Calculated properties

With r2SCAN on HSE06 geometries, we obtain for S_{C}-Cᵢ in 4H-carborundum (4H polytype, charge +1, spin 1/2, on the hexagonal site of C, about C1 symmetry, nucleus: C with 4 Si at 1.86 to 1.89 Å, 2.91 Å from the atom with the most spin) (remark: in a test radical the isotropic part was over 25% off the all-electron value) a ¹³C Fermi contact term a of 23.6 MHz and a dipolar part of the ¹³C hyperfine interaction, (A∥ − A_iso)/2 of 2.84 MHz. With PBEsol on HSE06 geometries, we obtain for Li_{C} in C (carbon) (Fd3̄m) (charge +1, spin 1, about C3v symmetry, nucleus: C with 3 C at 1.51 Å and 1 Li at 2.24 Å, 2.78 Å from the atom with the most spin) (remark: may be spin-contaminated) a ¹³C Fermi contact term a of -8.16 MHz, a dipolar part of the ¹³C hyperfine interaction, (A∥ − A_iso)/2 of -5.33 MHz and a Voronoi spin population of the atom of -0.092 electrons.